Simulation summary

## theta-Al2O3, F_O–F_O complex, charge +1, spin 1/2, on the O site with 3 Al at a mean 1.83 Å and the O site with 3 Al at a mean 1.79 Å, about C1 symmetry, nucleus: Al with 3 O at 1.75 to 1.80 Å and 1 F at 1.98 Å, 2.71 Å from the atom with the most spin
PBEsol on HSE06 geometries results
remark: this charge is never the stable one; the isotropic part lacks core polarization
isotropic ²⁷Al HFCC: 365 MHz
²⁷Al dipolar hyperfine coupling b (A_∥ = a_iso + 2b): 19.9 MHz

## AlN, Be_Al–Li_Al complex, charge -1, spin 1, about C1 symmetry, nucleus: Al with 4 N at 1.87 to 1.91 Å, 4.64 Å from the atom with the most spin
HSE06 results
remark: the isotropic part lacks core polarization
isotropic ²⁷Al HFCC: -13.3 MHz
²⁷Al dipolar hyperfine coupling b (A_∥ = a_iso + 2b): 0.51 MHz